Computed values

crystal; functional; remark; reaction energy (each species adsorbed separately) [eV]
CH3C(CH)NCCHN* dissociation to CH2C(CH)NCCHN* + H* on the CoSi2(110) surface exposing both Co and Si; RPBE//rev-vdW-DF2; not checked against measurements; 0.87
breakdown of CHCHCCHCC already adsorbed on iridium (100) into CCHCC* and C2H2*; rev-vdW-DF2; not checked against measurements; 0.06